First-principles data

A neutral sulfur antisite on the tellurium site (S_Te) (site 2 of 3) in ordered SnS₁.₂₅Te₀.₇₅ (Pm, #6) (24-atom host supercell) was studied in r2SCAN+D3(BJ), where its average outward relaxation of the first-neighbor shell around the defect equals -0.044 Å and its largest displacement magnitude among host-lattice atoms equals 0.099 Å.
Within GGA-PBEsol, the (100) surface plane of TaAsO₅ (P4/n, #85) (13.3 Å thick film) is found to have a γ_surf of 1.10 J m-2.
Phosphorus incorporated on the nitrogen sublattice (P_N) (site 4 of 5) in V₂Nb₄CN₅ (P3m1, #156) (1 out of 20) was studied in GGA-PBEsol, where its electronic DOS in a window of about ±0.4 eV centered on the Fermi energy equals 0.387 states/eV per atom.
Within HSE, the (100) surface plane of SnNiRhLaAs (P4/nmm, #129) (4.3 Å thick film) is found to have an electronic DOS in a window of about ±0.2 eV centered on the Fermi energy of 0.534 states/eV per atom.
The (110) surface of SrLa5In4 (P4/mmm) (11.0 Å film) was studied in HSE, where its electronic DOS in a window of about ±0.2 eV centered on the Fermi energy equals 0.824 states/eV per atom.
VP₂S₆ (R3, #146) was studied in PET-OMat-S+D3(BJ) (machine-learned potential), where its atomic volume equals 20.1 Å³ per atom.
Sn₃Mg (I4/mmm, #139) was studied in BEEF-vdW, where its electronic DOS in a window of about ±0.4 eV centered on the Fermi energy equals 0.501 states/eV per atom.
Within r2SCAN+SOC, the (100) surface plane of InCu₅ (Cmmm, #65) (7.6 Å thick film) is found to have a γ_surf of 1.38 J m-2.
The (11-20) surface of BaMnPtO6 (P312) (7.7 Å film) was studied in HISS (remark: doubtful: the run may have ended in a false, metastable or unconverged electronic or spin state), where its IP equals 6.35 eV.
A neutral vacant indium site (Va_In) in AlInBSb₃ (Imm2, #44) (30-atom host supercell) was studied in optB88-vdW, where its electronic DOS in a window of about ±0.4 eV centered on the Fermi energy equals 0.206 states/eV per atom.
Within LDA, magnesium sulfide (MgS) (Pmmn, #59) is found to have a calculated max. energy gap near EF of 3.121 eV and a calculated energy gap between occupied and unoccupied states of 3.121 eV.
The (101) surface plane of ordered W₁.₅Mo₀.₅Cr (P4/mmm, #123) (5.8 Å thick film) was studied in GGA-PBEsol, where its total magnetic moment per atom equals 0.32 μB/atom.
The (100) surface plane of NiIrSr₂O₆ (I4/m, #87) (5.5 Å thick film) was studied in r2SCAN+rVV10 (remark: doubtful: it includes the strain energy of another functional's geometry), where its γ_surf equals 1.55 J m-2.
Au substituting for Ag in φ-AgIn2 (I4/mcm) (1 in 8) was studied in r2SCAN+D3(BJ), where its electronic DOS in a window of about ±0.4 eV centered on the Fermi energy equals 0.356 states/eV per atom.
Within WC, lead incorporated on the aluminum sublattice (Pb_Al) (site 1 of 3) in Al₄Au₃MgSr₂ (C222, #21) (1 out of 12) is found to have an electronic DOS in a window of about ±0.4 eV centered on the Fermi energy of 0.474 states/eV per atom.
Within GGA-PBEsol, the (100) surface of Mg3WRh4 (I4/mmm) (6.5 Å film) is found to have an electron work function of 4.44 eV.